Simulation summary

| compound | method | remark | result |
|---|---|---|---|
| IrGe<sub>4</sub>(0001) contact to ZnRh<sub>2</sub>O<sub>4</sub>(111) | r²SCAN+rVV10 with HSE06 band edges | this method failed a lab check: a barrier's change between two metals on one substrate | n-type barrier height 1.43 eV; p-type barrier height 1.51 eV |
| film of PdSi on InP(110) | r²SCAN with HSE06 band edges | this method failed a lab check: a barrier's change between two contacts on one III–V crystal; this method failed a lab check: a barrier's change between two nitrides or other such compounds on Si or Ge | n-type barrier height 0.36 eV; p-type barrier height 0.97 eV |
| film of Ti<sub>3</sub>Cu<sub>4</sub> on SiGe(001) | r²SCAN with HSE06 band edges | this method failed its lab check | n-type barrier height 0.59 eV; p-type barrier height 0.44 eV |
| film of TiP on ZnO(10-10) | r²SCAN with HSE06 band edges | this method failed its lab check | n-type barrier height 0.06 eV; p-type barrier height 2.44 eV |
| film of ZrGa<sub>2</sub> on GaN(000-1) | r²SCAN with HSE06 band edges | this method failed its lab check | n-type barrier height 0.27 eV; p-type barrier height 2.89 eV |
| TiAl(101)/BeAl<sub>2</sub>O<sub>4</sub>(101) (olivine structure) interface | r²SCAN+rVV10 with HSE06 band edges | - | n-type barrier height 3.64 eV |
| CoPt(001) contact to cubic CdSe(100) | r²SCAN+rVV10 with HSE06 band edges | this method failed a lab check: a barrier's change between two metals on one substrate | n-type barrier height 0.40 eV; p-type barrier height 0.99 eV |
| film of Hf<sub>3</sub>Si<sub>2</sub> on Si(111), with segregated Se | r²SCAN with HSE06 band edges | this method failed its lab check | n-type barrier height 0.36 eV; p-type barrier height 0.75 eV |